First-principles data

Calculations on the reaction Mo(MeCp)(CO)2(NO) → Mo(MeCp)(CO)(NO)* + CO (Mo(MeCp)(CO)2(NO) = dicarbonyl(methylcyclopentadienyl)(nitrosyl)molybdenum) at a full inhibitor layer of (dimethylamino)trimethylsilane (bound by SiMe3(NMe2) + H* → SiC3H9* + C2H7N; 2.8 per nm²), less one molecule per cell, on amorphous SiO2 with 4.1 OH/nm² (surface cell area 1.45 nm²) with HSE06-D3(BJ)//r2SCAN+rVV10 (remark: not checked against measurements; one patch of a glass that a learned potential made; the slab has a lower form) yield a reaction energy with the products still adsorbed, referenced to the separated reactants of 0.88 eV and an overall energy change of reaction from isolated reactants to isolated products of 1.07 eV.
Calculations on the reaction HfCl4 → HfCl3* + Cl* at a full inhibitor layer of butylsilane (bound by SiH3(nBu) → SiC4H11* + ½ H2; 4.7 per nm²), less one molecule per cell, on pristine W(110) (1.48 nm² supercell, gas pressure 10 Pa) with transition-state theory on r2SCAN+rVV10 (remark: not checked against measurements; from a constrained structure, not a true saddle; the reference layer relaxed to a lower form; the top may be a constrained point on the way into the layer; with estimated vibrations) yield a log10(ν / s⁻¹) of the reaction out of the adsorbed state at 250 °C of 12.1 and a log10[k(250 °C)/s⁻¹] for the adsorbed precursor state reacting of 5.6.
With r2SCAN+rVV10, we obtain for the reaction Ru(tmm)(CO)3 → Ru(tmm)(CO)2* + CO* (Ru(tmm)(CO)3 = tricarbonyl(trimethylenemethane)ruthenium) at a full inhibitor layer of 1,2-ethanedithiol (bound by ethanedithiol → C2H5S2* + ½ H2; 3.4 per nm²), less one molecule per cell, on bare TiN(100) slab (surface cell area 1.78 nm²) (remark: not checked against measurements; other bonds change too; the reference layer relaxed to a lower form) a reaction energy with the products still adsorbed, referenced to the separated reactants of 0.26 eV.
Calculations on the reaction O-H* + HfCl4 → O-HfCl3* + HCl at a full inhibitor layer of hexafluoroacetylacetone (enol) (bound by Hhfac + OH* → C5HO2F6* + H2O; 2.5 per nm²), less one molecule per cell, on amorphous HfO2 with 6.7 OH/nm² (1.19 nm² supercell, gas pressure 10 Pa) with transition-state theory on HSE06-D3(BJ)//r2SCAN+rVV10 (remark: not checked against measurements; one patch of a glass that a learned potential made; the reference layer relaxed to a lower form; with estimated vibrations) yield a common logarithm of the net per-site reaction rate in s⁻¹ at 150 °C, competition from other reactions ignored of 1.6, a common logarithm of the net per-site reaction rate in s⁻¹ at 250 °C, competition from other reactions ignored of 3.8 and a common logarithm of the net per-site reaction rate in s⁻¹ at 350 °C, competition from other reactions ignored of 4.1.
Calculations on the reaction Ru(tmm)(CO)3 → Ru(tmm)(CO)2* + CO* (Ru(tmm)(CO)3 = tricarbonyl(trimethylenemethane)ruthenium) at a full inhibitor layer of butanal (bound by butanal → C4H7O* + ½ H2; 6.1 per nm²) on pristine Co(0001) (surface cell area 1.47 nm²) with optB88-vdW//r2SCAN+rVV10 (remark: not checked against measurements; from a constrained structure, not a true saddle; the inhibitors move aside, over an unknown barrier) yield a transition-state level, with the zero of energy at the separated reactants of 5.74 eV, a surface reaction barrier starting from the adsorbed state of 6.24 eV and an increase in TS energy caused by the inhibitor, relative to the uninhibited surface, each at its best site of 7.97 eV.
With r2SCAN+rVV10, we obtain for a full inhibitor layer of CF3C2H4SH (bound by CF3C2H4SH → C3H4SF3* + ½ H2) on bare Cu(111) (1.48 nm² cell, 6.1 molecules per nm²) an average sulfur–copper distance for the bonds that attach the adsorbate to the surface of 2.30 Å, an average Bader charge on each molecule's largest adsorbed fragment of -0.42 e and an inhibitor-induced change in the dipole moment of the cell, relative to the uninhibited surface, positive if its positive end points away from the surface of -0.42 e Å.
With transition-state theory on rev-vdW-DF2//r2SCAN+rVV10, we obtain for MoO2Cl2 adsorbed on a full inhibitor layer of aniline (bound by aniline → C6H6N* + ½ H2; 3.9 per nm²), less one molecule per cell, on Mo(110) with a (2×1) overlayer of 0.5 ML O in threefold hollow sites (1.82 nm² supercell, gas pressure 10 Pa) (remark: not checked against measurements; with estimated vibrations) a log10(equilibrium coverage) of the molecularly adsorbed species at 400 °C, as a fraction of sites and with reactions neglected of -2.2.
Calculations on the reaction O-H* + Ru(dmbd)(CO)3 → O-Ru(CO)3(dmbd·H)* (Ru(dmbd)(CO)3 = tricarbonyl(2,3-dimethylbutadiene)ruthenium) on amorphous InGaZnO4 with 6.9 OH per nm² (1.16 nm² cell) with r2SCAN+rVV10 (remark: this method missed its lab check on barriers; a lower path may exist; one patch of a glass that a learned potential made; the slab has a lower form) yield a surface reaction barrier starting from the adsorbed state of 1.73 eV and a transition-state level, with the zero of energy at the separated reactants of 0.80 eV.
With r2SCAN+rVV10, we obtain for the reaction Ru(EtCp)(NC4H4) → Ru(NC4H4)* + EtCp* (Ru(EtCp)(NC4H4) = (ethylcyclopentadienyl)(pyrrolyl)ruthenium) on bare cubic-phase TaN(100) with a distortion (surface cell area 1.54 nm²) (remark: this method missed its lab check on barriers; a higher saddle may lie on the way; a structure isn't fully relaxed; crowded by its periodic images; its electronic state is in doubt; the adsorbed molecule has a nearly broken bond; the ideal slab's distortion is peculiar to this cell) a surface reaction barrier starting from the adsorbed state of 1.39 eV.
With transition-state theory on optB88-vdW//r2SCAN+rVV10, we obtain for the reaction Mo(C6H6)2 → C12H11Mo* + H* (by C-H scission, and then H2O leaves to the gas, taking the surface's OH with it) on a-MoO3 with 4.1 OH/nm² (Mo native oxide model) (1.46 nm² supercell, gas pressure 10 Pa) (remark: r2SCAN+rVV10 missed its lab check on sticking probabilities; a higher saddle may lie on the way; a lower path may exist; a structure isn't fully relaxed; an upper limit; its electronic state is in doubt; one patch of a glass that a learned potential made; other bonds change too; the path was followed in a higher electronic state) a common logarithm of the net per-site reaction rate in s⁻¹ at 150 °C, competition from other reactions ignored of 1.2, a common logarithm of the net per-site reaction rate in s⁻¹ at 250 °C, competition from other reactions ignored of 4.0, a common logarithm of the net per-site reaction rate in s⁻¹ at 350 °C, competition from other reactions ignored of 4.1 and a common logarithm of the net per-site reaction rate in s⁻¹ at 450 °C, competition from other reactions ignored of 4.1.
With rev-vdW-DF2//r2SCAN+rVV10, we obtain for the reaction [C2H3O2]* + HfCp2Me2 → Me* + [C2H3O2]Hf(C5H5)2Me* (HfCp2Me2 = bis(cyclopentadienyl)dimethylhafnium) at a full inhibitor layer of acetic acid (bound by AcOH → C2H3O2* + ½ H2; 7.6 per nm²), less one molecule per cell, on pristine Ru(0001) (surface cell area 1.57 nm²) (remark: not checked against measurements; a product has no bond to the surface, and might desorb) a reaction energy with the products still adsorbed, referenced to the separated reactants of -0.85 eV.
With transition-state theory on HSE06-D3(BJ)//r2SCAN+rVV10, we obtain for (2,4-dimethylpentadienyl)(ethylcyclopentadienyl)ruthenium adsorbed on hydroxylated monoclinic ZrO2(-111), with 4.5 bridging OH per nm² (1.33 nm² cell, gas at 10 Pa) (remark: not checked against measurements) a log10(equilibrium coverage) of the molecularly adsorbed species at 250 °C, as a fraction of sites and with reactions neglected of -3.1.